r2SCAN with a full core hole predicts that an O atom (neighbours Ga at 1.83 Å (which has 4 O), Ga at 1.87 Å (4 O), In at 2.16 Å (5 O); 2.41 Å from the defect) at an O vacancy (charge +2; the missing O was bonded to 3 In and 1 Ga; nearest metals In at 2.2 Å, In at 2.3 Å, Ga at 2.3 Å, In at 2.7 Å and In at 3.4 Å) in a-InGaZnO<sub>4</sub> (cooling rate 270 K/ps) (1 eV broadening, energy scale calibrated to ZnO's measured peak) (remark: such values missed their lab check; a learned potential made the glass; the structure isn't a minimum in HSE06) has an onset energy of the oxygen K-edge NEXAFS spectrum at the 0.25 Mb level of 532.70 eV, a centre of gravity of the oxygen K-edge X-ray absorption spectrum over 528–548 eV of 538.28 eV, a location of the 1st of 2 maxima in the O K-edge absorption cross-section of 534.7 eV and an O K-edge XAS peak position (peak 2 of 2) of 543.3 eV.
r2SCAN+rVV10//rev-vdW-DF2 predicts that the dissociation of adsorbed AlH<sub>2</sub>(CH<sub>3</sub>) into adsorbed AlH(CH<sub>3</sub>) and H on the Al/Sc-terminated Al<sub>3</sub>Sc(111) surface (remark: this method puts whole depositions too far uphill) has an energy change of the surface reaction, each species adsorbed on its own of -0.38 eV.
r2SCAN+rVV10//rev-vdW-DF2 predicts that *NH<sub>2</sub> + *O → *NH + *OH on Ni(111) (remark: the same calculation in rev-vdW-DF2 missed its lab check) has an E<sub>a</sub> relative to separately adsorbed reactants of 0.85 eV.
RPBE//rev-vdW-DF2 predicts that the dissociation of adsorbed AlClI into adsorbed AlI and Cl on the Al/Ir-terminated IrAl(110) surface (remark: this method puts whole depositions too far uphill) has an energy change of the surface reaction, each species adsorbed on its own of 0.29 eV.